| Crystal | Space group | Case | Method | Remark | Result |
|---|---|---|---|---|---|
| hexagonal C2 In1 Sb1 V4 | #187 | Hg substituting for In, 1 in 4 | r2SCAN | - | density of states within about 0.4 eV of the Fermi level 0.744 states/eV per atom |
| rhombohedral Sn3 Te4 | #166 | neutral Te self-interstitial, 28-atom cell | LDA | - | density of states within about 0.4 eV of the Fermi level 0.457 states/eV per atom |
| triclinic Mg1 N1 Sc3 | #1 | neutral Sc vacancy (site 3 of 6), 30-atom cell | WC | - | density of states within about 0.4 eV of the Fermi level 0.993 states/eV per atom |
| monoclinic Pt2 Se8 Sn1 V1 | #12 | free-standing 2D crystal, 1 layer | HSE06 | - | net magnetic moment 0.08 μB per atom |
| hexagonal N1 Sn1 Y2 | #194 | O substituting for N, 1 in 8 | r2SCAN+D3(BJ)-ATM | - | density of states within about 0.4 eV of the Fermi level 0.339 states/eV per atom |
| AcTlSe2 | R-3m | - | BEEF-vdW | doubtful: it includes the strain energy of another functional's geometry | formation energy -1.49 eV per atom |
| triclinic Ba3 Pt4 Zn7 | #2 | neutral Zn-on-Pt antisite (7-fold site), 28-atom cell | LDA | - | density of states within about 0.4 eV of the Fermi level 0.433 states/eV per atom |
| monoclinic Al3 Pd1 | #11 | Si substituting for Al (3-fold site), 1 in 36 | r2SCAN | - | substitution energy 1.28 eV |
| orthorhombic Al1 Cu4 La2 Sn3 | #21 | In substituting for Sn (4-fold site), 1 in 9 | HSE06 | - | density of states within about 0.4 eV of the Fermi level 0.330 states/eV per atom |
| Cd1 Li2 Sb1 | - | (110)-oriented film, about 7 Å thick, with Zn for the outermost Cd | PBEsol | - | theoretical band gap 0.00 eV |
| trigonal Cu1 Ga3 Sc2 | #156 | (11-20) facet, 6.3 Å film | PBEsol | - | surface energy 1.59 J/m² |
| Ca2CrPO7 | Cm | neutral O vacancy (site 2 of 5), 33-atom cell | r2SCAN | - | mean outward shift of the defect site's first shell of neighbours -0.349 Å; largest shift of a host atom 0.385 Å |